{"compound": "slab of Pca2_1 ZrO2(001) in contact on both sides with the Co face of short-circuited CoSi2(001) electrodes", "system": "8 cation planes thick, fluorite-type CoSi2 strained to fit the film, abrupt single-domain model, polarization counted from cubic fluorite, polarized from bottom to top, with one O moved from the film's outermost layer into the electrode at the bottom interface, one per 53 Å², neutral cell", "method": "r2SCAN+rVV10", "remark": "not checked against measurements", "equilibrium distance from the moved O to the nearest Co [Å]": 1.82}
{"compound": "indium vacancy near the Al2O3/In0.5Ga0.5As(110) interface", "system": "d = 2.6 Å from interface 2 into In0.5Ga0.5As, bottom (110) face of In0.5Ga0.5As facing Al2O3, 4-fold As coordination", "method": "hybrid DFT (HSE06)", "remark": "one site in one model; the defect moves or rebonds away from this site; includes a wider rearrangement of the stack; not converged with the cell's size; an unsure charge correction; this method missed its lab check", "effective Hubbard correlation energy U of the defect at charge 0 [eV]": -2.22}
{"compound": "reaction CoCp(CO)2* → CoCp(CO)* + CO* on Co/Si-terminated CoSi2(110)", "method": "r2SCAN+rVV10//rev-vdW-DF2", "remark": "this method puts whole depositions too far uphill", "reaction energy with each species adsorbed separately [eV]": -1.34}
{"compound": "IrSi", "space_group": "Pnma", "system": "Ru on Si's site", "method": "DFT (r2SCAN)", "net Bader charge of ruthenium [e]": 0.17, "magnetic moment on the Ru atom [μ_B]": 0, "relaxation volume ΔV_rel [Å^3]": 3.5, "d_min(Ru-Ir) [Å]": 2.51, "d_min(Ru-Si) [Å]": 2.59}
{"compound": "SiHCl3 adsorbed on Ni-terminated δ-Ni2Si(100) (axes b < a < c) precovered with 22.9 Ni per nm²", "system": "cell cross-section 1.05 nm^2", "method": "rev-vdW-DF2", "remark": "an adsorbed state may be short-lived; it may split as it lands", "net charge of the adsorbed species by Bader analysis [e]": 0.00, "ΔΦ_ads [eV]": -0.53, "harmonic ν_max of the adsorbate [cm-1]": 2179}
{"compound": "gaseous AlCl2(NH2)", "system": "name: amidodichloroaluminium", "method": "G0W0@ωB97X-D3(BJ)//ωB97X-D3(BJ)", "electron binding energy of occupied level 1, numbered downward from the highest with degenerate levels taken together [eV]": 10.7}
{"compound": "gaseous Zr(OMe)3(SMe)", "system": "name: (methanethiolato)trimethoxozirconium", "method": "G0W0@ωB97X-D3(BJ)//ωB97X-D3(BJ)", "remark": "not checked against measurements", "electron binding energy of occupied level 13, numbered downward from the highest with degenerate levels taken together [eV]": 21.9, "electron binding energy of occupied level 14, numbered downward from the highest with degenerate levels taken together [eV]": 23.6, "electron binding energy of occupied level 15, numbered downward from the highest with degenerate levels taken together [eV]": 29.9, "electron binding energy of occupied level 16, numbered downward from the highest with degenerate levels taken together [eV]": 37.1}
{"compound": "amorphous In-Ga-Zn-O (In:Ga:Zn = 5:1:6)", "system": "O atom (bonded to 1 In and 3 Zn; to 2 In and 2 Zn without the defect; 2.88 Å from the defect) at an O vacancy holding one H (charge -1; as H on metal; the missing O was bonded to 4 Zn; nearest metals Zn at 1.8 Å, Zn at 1.9 Å, Zn at 2.1 Å, Zn at 2.1 Å and Ga at 3.5 Å)", "method": "HSE06 on r2SCAN geometries", "remark": "such values missed their lab check; a learned potential made the glass; it may ionize in a larger cell; metals trap two of the electrons, and in HSE06 such forms are almost never as stable as charge +1", "C_Q(¹⁷O) [MHz]": 3.33}
{"compound": "protonolysis channel of the gas-phase Ti(CH3)Cl3 + CH3CH(CH3)OH reaction leading to Ti(CH3CH(CH3)O)Cl3 + CH4", "method": "PBE0-D3(BJ)//ωB97X-D3(BJ)", "remark": "the same calculation in ωB97M-V missed its lab check on transition metals' reaction enthalpies", "ΔH of reaction at 298 K [kJ mol⁻¹]": -180.4}
{"compound": "bare Ru(0001)", "system": "surface Ru atom (bonded to 9 Ru, and to C of the adsorbate; 0.2 Å above the adsorbate-free surface's top heavy atom; one of 2 alike) beside the adsorbed product of the step W(CO)6 → W(CO)5* + CO*, coverage 0.99 per nm²", "method": "r2SCAN+rVV10", "remark": "the product may have lower forms", "lower end of the Ru–Ru bond-length range [Å]": 2.70, "d_max(Ru–Ru) [Å]": 2.76, "bond length between surface Ru and adsorbate C [Å]": 2.05}
{"compound": "amorphous gallium zinc oxide (1:5 Ga:Zn) with one O replaced by Cl", "system": "site-averaged", "method": "hybrid DFT (HSE06)", "remark": "a learned potential made the glass; not checked against measurements", "Fermi level, counted upwards from the conduction band minimum, at which the ion takes two electrons and parts into a neutral O vacancy and a distant ion (charge +1) [eV]": 0.16}
{"compound": "amorphous gallium zinc oxide with an atomic Ga:Zn ratio of 1:1", "system": "O atom (bonded to 2 Ga and 1 Zn; 2.98 Å from the defect) at an O vacancy holding two H (charge +2; as one H on metal and a hydroxyl; the missing O was bonded to 2 Ga and 1 Zn; nearest metals Ga at 1.9 Å, Ga at 1.9 Å, Ga at 3.5 Å, Zn at 3.8 Å and Ga at 3.8 Å)", "method": "DFT (r2SCAN)", "remark": "such values missed their lab check; a learned potential made the glass; includes a lasting rearrangement of the glass", "C_Q(¹⁷O) [MHz]": 4.35, "EFG asymmetry parameter η": 0.81}
{"compound": "fluorinated m-ZrO2(001) (7.5 bridging F nm⁻²) after exchange of 1.9 O nm⁻² for 2 F apiece", "system": "reaction O(surface) + 2 HF(g) → 2 F(surface) + H2O(g), 1.07 nm^2 surface supercell", "method": "RPBE//r2SCAN+rVV10", "remark": "not checked against measurements; a rebuilt layer, which a real surface needn't reach", "mean ΔE_rxn from zero up to this coverage [eV]": -1.25, "interval-averaged reaction energy (coverage from 0.9/nm² to the current coverage) [eV]": -1.22}
{"compound": "the aqueous cleavage of the Si-N bond of Si(NH2)3-NH2 (a cluster model of silicon nitride) by water", "system": "1 further explicit water, in pure water, associative path", "method": "r2SCAN-D4/SMD//B3LYP-D4", "remark": "this method missed its lab check", "Gibbs free energy of the reactant complex relative to the separated reactants at 25 °C [kJ mol⁻¹]": 5.9, "Gibbs activation energy ΔG‡ of TS1 measured from the separate reactants (2 H transfers with formation of the Si-O bond, 25 °C) [kJ mol⁻¹]": 75.8, "Gibbs free energy of the intermediate (adduct) relative to the separated reactants at 25 °C [kJ mol⁻¹]": -4.7, "ΔG of the product complex vs. separated reactants (25 °C) [kJ mol⁻¹]": -49.3}
{"compound": "hexagonal La2O3 with a bare (0001) surface", "system": "C atom (in C2H6N; bonded to 3 H and N, and to La of the surface; C-N 1.45 Å, C-surface La 3.11 Å) of the adsorbed product of the step Hf(NMe2)4 → Hf(NMe2)3* + NMe2*, at a coverage of 0.83/nm²", "method": "r2SCAN ΔSCF on r2SCAN+rVV10 geometries", "remark": "not checked against measurements; the product may have lower forms; a little less sure, as it converged slowly", "core-level C 1s binding-energy shift relative to C bonded to 3 H and N in gaseous Hf(NMe2)4, a mean over 8 such atoms [eV]": -0.62, "screening contribution to the C 1s CLS relative to gas-phase TDMAHf (C bonded to 3 H and N, averaged over 8 such atoms) [eV]": -1.32}
{"compound": "shorted capacitor of polar (Pca21) Hf0.5Zr0.5O2 (001) on Ti-ended TiN(111) and under RuAl(110)", "system": "8 cation planes thick, ordered alloy, rock-salt TiN and CsCl-type RuAl strained to fit the film, abrupt single-domain model, polarization counted from cubic fluorite, polarized away from the top interface", "method": "RPBE on r2SCAN+rVV10 geometries", "remark": "not checked against measurements; the film became distorted at an interface", "internal electric field along the film normal (positive along the polarization) [MV/cm]": -6.0}
{"compound": "aqueous-phase [ReO2(C6H6O7)(OH)(H2O)]", "system": "distorted octahedral, singlet, ligand bound by 1 alcohol O and 1 carboxyl O, protonated at carboxyl O ×2; ligand, in any protonation state: citrate", "method": "B3LYP-D4/C-PCM with no outer waters", "Re–O (ligand alcohol) bond distance [Å]": 1.913, "length of the bond between Re and the carboxyl O of the ligand [Å]": 2.097, "r_min(Re–O_oxo) [Å]": 1.697, "d_max(Re=O) [Å]": 1.707, "Re–O distance to the hydroxido ligand [Å]": 1.888, "Re–OH2 bond length [Å]": 2.287}
{"compound": "gaseous PdF4", "system": "name: palladium tetrafluoride", "method": "G0W0@ωB97X-D3(BJ)//ωB97X-D3(BJ)", "remark": "not checked against measurements", "electron binding energy of occupied level 1, numbered downward from the highest with degenerate levels taken together [eV]": 13.4, "electron binding energy of occupied level 2, numbered downward from the highest with degenerate levels taken together [eV]": 13.9, "electron binding energy of occupied level 3, numbered downward from the highest with degenerate levels taken together [eV]": 14.0, "electron binding energy of occupied level 4, numbered downward from the highest with degenerate levels taken together [eV]": 14.3, "electron binding energy of occupied level 5, numbered downward from the highest with degenerate levels taken together [eV]": 14.5, "electron binding energy of occupied level 6, numbered downward from the highest with degenerate levels taken together [eV]": 14.7}
{"compound": "elementary step SiH2I2* → SiH2I* + I* on Mo3Si(110) (Si termination) with CO pre-adsorbed at 3.0 per nm²", "system": "cell cross-section 1.35 nm^2", "method": "r2SCAN+rVV10//rev-vdW-DF2", "remark": "the same calculation in rev-vdW-DF2 missed its lab check on clean surfaces' barriers; an adsorbed state may be short-lived", "reverse barrier height, E_b,rev, from products at infinite separation on the surface [eV]": 0.53}
{"compound": "hydroxylated wurtzite ZnO(0001), with 5.6 bridging OH per nm²", "system": "O atom (in C2H7GaNO; bonded to H and Ga) of the adsorbed product of the step O-Ga(NMe2)2* + H2O → O-Ga(NMe2)(OH)* + HNMe2 (earlier: Ga(NMe2)3 monomer binds at O-H and loses NMe2 as HNMe2), coverage 0.92 per nm²", "method": "r2SCAN ΔSCF on r2SCAN+rVV10 geometries", "remark": "not checked against measurements; the slab has an unscreened polarization field; the product may have lower forms", "O 1s CLS relative to O coordinated to 2 H in an isolated H2O molecule [eV]": -5.53, "O 1s CLS in the initial-state approximation, relative to O bonded to 2 H in an isolated H2O molecule [eV]": -2.74, "core-hole screening part of the O 1s CLS relative to O coordinated to 2 H in an isolated H2O molecule [eV]": -2.79}
{"compound": "the reaction Al(Me-amd)(CH3)* → Al(CH3)* + Me-amd* on Al-terminated NiAl(100)", "system": "Me-amd: N,N'-dimethylacetamidinate", "method": "rev-vdW-DF2", "remark": "this method missed its lab check", "activation energy from the adsorbed reactant [eV]": 0.70}
{"compound": "alpha-Al2O3", "space_group": "R-3c", "system": "N on O's site next to Y on Al's site, in its lowest form at each charge", "method": "DD-r2SCAN", "remark": "not checked against measurements", "lowest principal elastic dipole moment at charge +1 and E_F = E_v (positive sign: defect expands the lattice) [eV]": 18.5, "intermediate principal double-force moment of the defect (elastic dipole, positive = expansive), charge +1, Fermi level at the top of the valence band [eV]": 26.7, "highest elastic dipole principal value for the defect with charge +1, Fermi level at the top of the valence band (expansion positive) [eV]": 33.7}
{"compound": "diffusion of the interstitial N along the coincidence interface of RuAl(110) with Ta-terminated WC-type TaN(0001)", "system": "surface cell ratio 6:10, misorientation 24.7°, ε1 = 1.6% and ε2 = -0.5% in TaN", "method": "RPBE", "remark": "the same calculation in r2SCAN missed its lab check; an idealized interface", "segregation energy of the defect from the RuAl lattice interior (negative = trapped at the boundary) [eV]": -1.52}
{"compound": "reaction Rh(acac)(cod)* → Rh(cyclo[CH2CH2CHCHCH2CHCHCH])(acac)* + H* on Rh(211) precovered with 7.3 CO per nm²", "system": "1.78 nm² cell, acac: acetylacetonate, cod: 1,5-cyclooctadiene", "method": "optB88-vdW//rev-vdW-DF2", "remark": "the same calculation in rev-vdW-DF2 missed its lab check on clean surfaces' barriers; any barrier to entering the layer is left out", "saddle-point energy with respect to the gaseous reactant [eV]": -0.53}
{"compound": "dissociation of adsorbed CH2N into adsorbed HCN and H on the Al/Ru-terminated RuAl(110) surface", "method": "optB88-vdW//rev-vdW-DF2", "remark": "not checked against measurements", "reaction energy with each species adsorbed separately [eV]": -0.18}
{"compound": "amorphous form of In2O3", "system": "O atom (bonded to 4 In; 3.50 Å from the defect) at an O vacancy with one H 3.8 Å away (charge -1; as H on metal; the missing O was bonded to 3 In; the metals nearest to the vacant site are In at 1.8 Å, In at 1.9 Å, In at 2.2 Å, In at 3.5 Å and In at 3.5 Å)", "method": "DFT (r2SCAN)", "remark": "not checked against measurements; a learned potential made the glass; it may ionize in a larger cell; metals trap two of the electrons, and in HSE06 such forms are almost never as stable as charge +1; without the cell's charged background, about 0.2 eV higher per unit of positive charge; with the core hole its sign may differ", "initial-state O 1s core-level binding energy shift relative to the O average in the defect-free film [eV]": 0.22, "O 1s binding energy shift without final-state effects, relative to the same atom in the absence of the defect [eV]": 0.02}
{"compound": "amorphous indium gallium oxide with an atomic In:Ga ratio of 1:5", "system": "O atom (bonded to 3 Ga; 2.39 Å from the defect) at interstitial H (charge -1; as H on metal; nearest metals Ga at 1.6 Å, Ga at 1.9 Å, Ga at 2.6 Å, Ga at 2.9 Å and Ga at 3.0 Å)", "method": "LAK on r2SCAN geometries", "remark": "such values missed their lab check; a learned potential made the glass; usually not the lowest form at this charge", "C_Q(¹⁷O) [MHz]": 4.57}
{"compound": "single Ag adatom at a close-packed step on the Ta(110) surface", "method": "transition-state theory on RPBE with PBEsol's prefactor", "remark": "the same calculation in r2SCAN+rVV10 missed its lab check on barriers", "rate constant k(25 °C) per path for terrace hops [s⁻¹]": 7.5e+07, "rate constant k(100 °C) per path for terrace hops [s⁻¹]": 5.2e+08, "rate constant k(250 °C) per path for terrace hops [s⁻¹]": 4.6e+09, "rate constant k(400 °C) per path for terrace hops [s⁻¹]": 1.6e+10}
{"compound": "reaction Al(Me-amd)I* → Al(Me-amd)* + I* on Al-terminated Ni2Al3(10-11)", "system": "Me-amd: N,N'-dimethylacetamidinate", "method": "rev-vdW-DF2", "remark": "this method missed its lab check", "activation energy from the adsorbed reactant [eV]": 0.42}
{"compound": "TaN", "space_group": "P-62m", "system": "In_i migration", "method": "DFT (r2SCAN)", "Bader atomic charge of indium in the transition-state configuration [e]": 0.25, "μ(In) at the transition state [μ_B]": 0, "saddle-point relaxation volume [Å^3]": 25.4, "nearest indium-nitrogen distance at the transition state [Å]": 1.99, "nearest indium-tantalum distance at the transition state [Å]": 2.31}
{"compound": "interstitial H near the interface of HfO2 on GaAs(110)", "system": "1.9 Å into the GaAs from interface 2, the lower (110) face of GaAs against HfO2, bonded to 1 As + 1 Ga at charge +1, bonded to 1 Ga at charge -1, Fermi level at the VBM of GaAs, against H2 molecules", "method": "hybrid DFT (HSE06)", "remark": "one site in one model; includes a wider rearrangement of the stack; not converged with the cell's size; not checked against measurements", "ΔH_f (q = -1) [eV]": 1.85}
{"compound": "dissociation AlH2(Me-amd)* → AlH2* + Me-amd* on the Cu(111) surface", "system": "Me-amd: N,N'-dimethylacetamidinate", "method": "optB88-vdW//rev-vdW-DF2", "remark": "the same calculation in rev-vdW-DF2 missed its lab check; DFT didn't follow the whole path", "activation energy from the adsorbed reactant [eV]": 0.65}